Task: estimate the r²SCAN+rVV10 result for KHg2PdBr8 (space group P-1).
Answer: electron effective mass for density of states calculations 3.7 m₀, effective conduction band density of states (300 K) 1.8e+20 per cm³, energy offset of the next same-spin conduction band 0.11 eV, hole effective mass 5.3 m₀, effective hole mass for density of states calculations 7.4 m₀ and Nv at 300 K 5.1e+20 per cm³

Q: What does r²SCAN+rVV10 give for RbSH·H2O (space group Cmc2_1)?
A: The electron effective mass for density of states calculations is 0.41 m₀, the effective conduction band density of states (300 K) is 6.6e+18 per cm³, the energy distance from the lowest conduction band to the next is 1.38 eV, the hole effective mass is 3.8 m₀, the effective hole mass for density of states calculations is 4.1 m₀ and the Nv at 300 K is 2e+20 per cm³.

Q: What does r²SCAN+rVV10 give for C12H10CrO3S (space group P2_1)?
A: The electron effective mass for density of states calculations is 9.4 m₀, the effective conduction band density of states (300 K) is 7.3e+20 per cm³, the energy distance from the lowest conduction band to the next is 0.00 eV, the hole effective mass is 24 m₀, the effective hole mass for density of states calculations is 15 m₀ and the Nv at 300 K is 1.4e+21 per cm³.

Q: What does r²SCAN+rVV10 give for Na3IrCl7 (space group Cm)?
A: The electron effective mass for density of states calculations is 3.4 m₀, the effective conduction band density of states (300 K) is 1.6e+20 per cm³, the energy offset of the next same-spin conduction band is 2.38 eV, the energy offset to the CBM of the other spin channel is 2.26 eV, the hole effective mass is 3.7 m₀ and the effective hole mass for density of states calculations is 2.2 m₀.

Task: estimate the r²SCAN+rVV10 result for Ag2CuPdCl6 (space group P1).
Answer: electron effective mass for density of states calculations 5.7 m₀, effective conduction band density of states (300 K) 3.4e+20 per cm³, energy offset of the next same-spin conduction band 0.67 eV, hole effective mass 6.4 m₀, effective hole mass for density of states calculations 9.9 m₀ and Nv at 300 K 7.8e+20 per cm³

Q: What does DFT (r2SCAN) give for Ba2Sr(BO3)2 (space group R-3m)?
A: The electron effective mass for density of states calculations is 0.58 m₀, the effective conduction band density of states (300 K) is 1.1e+19 per cm³, the energy distance from the lowest conduction band to the next is 0.99 eV, the hole effective mass is 1.9 m₀, the effective hole mass for density of states calculations is 2.6 m₀ and the Nv at 300 K is 1.1e+20 per cm³.

Q: What does DFT (r2SCAN) give for melilite-type Na2LiBe2F7?
A: The electron effective mass for density of states calculations is 0.64 m₀, the effective conduction band density of states (300 K) is 1.3e+19 per cm³, the energy distance from the lowest conduction band to the next is 2.34 eV, the hole effective mass is 7.6 m₀, the effective hole mass for density of states calculations is 8.4 m₀ and the Nv at 300 K is 6.1e+20 per cm³.

Q: What does r²SCAN+rVV10 give for CsAgPtBr6 (space group P312)?
A: The electron effective mass for density of states calculations is 8.2 m₀, the effective conduction band density of states (300 K) is 5.9e+20 per cm³, the energy distance from the lowest conduction band to the next is 0.05 eV, the hole effective mass is 12 m₀, the effective hole mass for density of states calculations is 12 m₀ and the Nv at 300 K is 9.9e+20 per cm³.